First-principles data

| Compound | Functional | Remark | Segregation energy from the W lattice interior, most stable bulk site as reference (negative = stable segregation) [eV] |
|---|---|---|---|
| Si diffusion along the Σ11 (332)[1-10] symmetric tilt grain boundary in bcc W | r2SCAN meta-GGA | this method missed its lab check | -1.35 |